crystal  system  theory  calculated band gap [eV]
MnPtCuAl  (110) film, about 11 Å thick  hybrid DFT (HSE06)  0.00